r2SCAN predicts that an O atom (neighbours Ga at 1.90 Å (which has 4 O), Ga at 1.94 Å (4 O), Ga at 1.98 Å (5 O); 1.47 Å from the defect) at an O vacancy (charge +2; the missing O was bonded to 4 Ga; nearest metals Ga at 2.1 Å, Ga at 2.1 Å, Ga at 2.3 Å, Ga at 2.4 Å and Ga at 3.1 Å) in Ga$_2$O$_3$ in the amorphous phase (remark: not checked against measurements; a learned potential made the glass; without the cell's charged background, about 0.2 eV higher per unit of positive charge; with the core hole its sign may differ) has an O 1s XPS binding energy shift (initial-state approximation) referenced to the mean of all O sites in the defect-free film of 0.83 eV and an O 1s BE shift (initial state only, same atom, defective minus pristine) of 1.14 eV. ωB97M-V//ωB97X-D3(BJ) gives the gas-phase dissociative ionization e⁻ + FeCpMe(CO)2 → FeMe(CO)2 + Cp⁺ + 2 e⁻ (remark: not checked against measurements; the double hybrid and the other functionals disagree; a ground state's spin is unsure) a 0 K thermochemical limit for the reaction of 11.75 eV. r2SCAN gives N on O's site next to Y on La's site in hexagonal La2O3 in P-3m1 (charge -1, on the O site with 6 La at 2.73 Å, atom: O with 1 Y at 2.35 Å and 3 La at 2.35 Å, 2.3 Å from the defect) a ground-state q$_{Bader}$(O) of -1.38 e and a change in O Bader charge relative to the perfect crystal of -0.02 e. HSE06 gives interstitial C near the interface of Al2O3 on 4H-SiC(0001) (5.4 Å into the 4H-SiC from interface 2, the C face, (000-1), of 4H-SiC against Al2O3, bonded to 1 C + 2 Si at charge +2, bonded to 4 Si at charge -2) (remark: one site in one model; this method missed its lab check) a C$\bar{1}$3 Fermi-contact coupling constant of the atom with the highest spin density, charge state +1 of 48.1 MHz.